rev-vdW-DF2 gives BaSbF [Imm2] a mass per unit volume of 5.35 g/cm3, a ΔE vs. competing phases of 65 meV/atom and an electronic density of states at the Fermi level N(EF) of 0.18 per eV per atom.
r2SCAN+D4 predicts that Hg2IF3 [P3m1] has a mass per unit volume of 8.21 g/cm3 and an electronic density of states at the Fermi level N(EF) of 0.09 per eV per atom.
r²SCAN predicts that Cd2Pd2Ca [I4/mmm] has a mass per unit volume of 7.35 g/cm3, a ΔE vs. competing phases of 81 meV/atom, a cohesive energy (E_coh) of 2.96 eV/atom and an electronic density of states at the Fermi level N(EF) of 0.33 per eV per atom.
r²SCAN gives TiAsTe [Immm] a mass per unit volume of 6.83 g/cm3, a ΔE vs. competing phases of 14 meV/atom, a cohesive energy (E_coh) of 4.03 eV/atom and an electronic density of states at the Fermi level N(EF) of 0.12 per eV per atom.
PBEsol predicts that YSc3B2 [P6/mmm] has a mass per unit volume of 3.70 g/cm3 and an electronic density of states at the Fermi level N(EF) of 0.77 per eV per atom.
r²SCAN gives NbLi2N2 [P63/mmc] a mass per unit volume of 4.83 g/cm3, a cohesive energy (E_coh) of 4.81 eV/atom and an electronic density of states at the Fermi level N(EF) of 0.28 per eV per atom.
r²SCAN predicts that Li4MgGa [P6/mmm] has a mass per unit volume of 1.97 g/cm3, a ΔE vs. competing phases of 2 meV/atom, a cohesive energy (E_coh) of 1.99 eV/atom and an electronic density of states at the Fermi level N(EF) of 0.34 per eV per atom.
r²SCAN gives Hg2Mg7Ca2 [Ibam] a mass per unit volume of 3.98 g/cm3, a ΔE vs. competing phases of 58 meV/atom, a cohesive energy (E_coh) of 1.73 eV/atom and an electronic density of states at the Fermi level N(EF) of 0.50 per eV per atom.
r²SCAN predicts that Ru5B7 [P-6m2] has a mass per unit volume of 8.49 g/cm3, a ΔE vs. competing phases of -2 meV/atom, a cohesive energy (E_coh) of 6.59 eV/atom and an electronic density of states at the Fermi level N(EF) of 0.21 per eV per atom.
r²SCAN predicts that ordered Na0.5Li0.5Br [Pmn21] has a mass per unit volume of 2.80 g/cm3, a ΔE vs. competing phases of 44 meV/atom and a cohesive energy (E_coh) of 3.06 eV/atom.
r2SCAN+rVV10 gives AuRbTe [P63/mmc] a mass per unit volume of 6.92 g/cm3, a ΔE vs. competing phases of -48 meV/atom, a cohesive energy (E_coh) of 3.12 eV/atom and an electronic density of states at the Fermi level N(EF) of 0.02 per eV per atom.
r2SCAN+rVV10 predicts that AuBr2Cl [I4/mcm] has a mass per unit volume of 5.50 g/cm3, a ΔE vs. competing phases of 40 meV/atom and a cohesive energy (E_coh) of 2.25 eV/atom.
r2SCAN+rVV10 gives Sn6SiF16 [C2/c] a mass per unit volume of 4.90 g/cm3, a ΔE vs. competing phases of -16 meV/atom and a cohesive energy (E_coh) of 4.41 eV/atom.
r²SCAN predicts that AlFe3C [R-3m] has a mass per unit volume of 6.18 g/cm3, a ΔE vs. competing phases of 114 meV/atom, a cohesive energy (E_coh) of 5.07 eV/atom and an electronic density of states at the Fermi level N(EF) of 0.64 per eV per atom.
r²SCAN predicts that Hf2AlN MAX phase [P63/mmc] has a mass per unit volume of 10.57 g/cm3, a ΔE vs. competing phases of 34 meV/atom, a cohesive energy (E_coh) of 6.45 eV/atom and an electronic density of states at the Fermi level N(EF) of 0.32 per eV per atom.
PBEsol predicts that CoCu2Li2O5 [C2/m] has a mass per unit volume of 5.33 g/cm3 and an electronic density of states at the Fermi level N(EF) of 0.34 per eV per atom.
r²SCAN gives ZnThSi [P63/mmc] a mass per unit volume of 8.59 g/cm3, a ΔE vs. competing phases of -90 meV/atom, a cohesive energy (E_coh) of 4.71 eV/atom and an electronic density of states at the Fermi level N(EF) of 0.21 per eV per atom.
r2SCAN+rVV10 predicts that RbInZrBr6 [R3] has a mass per unit volume of 4.36 g/cm3, a ΔE vs. competing phases of 5 meV/atom and a cohesive energy (E_coh) of 3.59 eV/atom.
r²SCAN gives InLuKF7 [Amm2] a mass per unit volume of 4.94 g/cm3, a ΔE vs. competing phases of 20 meV/atom and a cohesive energy (E_coh) of 4.89 eV/atom.
r²SCAN predicts that HgLi8 [P-31m] has a mass per unit volume of 2.51 g/cm3, a ΔE vs. competing phases of 4 meV/atom, a cohesive energy (E_coh) of 1.58 eV/atom and an electronic density of states at the Fermi level N(EF) of 0.39 per eV per atom.
r²SCAN gives In2LaBa [P4/mmm] a mass per unit volume of 6.04 g/cm3, a ΔE vs. competing phases of 26 meV/atom, a cohesive energy (E_coh) of 3.28 eV/atom and an electronic density of states at the Fermi level N(EF) of 0.54 per eV per atom.
r2SCAN+rVV10 gives Pb2Cs2O3 [I213] a mass per unit volume of 6.63 g/cm3, a ΔE vs. competing phases of -48 meV/atom and a cohesive energy (E_coh) of 3.76 eV/atom.
r2SCAN+rVV10 predicts that CsSnBr3 [P4/mbm] has a mass per unit volume of 4.29 g/cm3, a ΔE vs. competing phases of 1 meV/atom and a cohesive energy (E_coh) of 3.09 eV/atom.
r²SCAN gives In4PdSr [Cmcm] a mass per unit volume of 7.32 g/cm3, a ΔE vs. competing phases of 2 meV/atom, a cohesive energy (E_coh) of 3.14 eV/atom and an electronic density of states at the Fermi level N(EF) of 0.35 per eV per atom.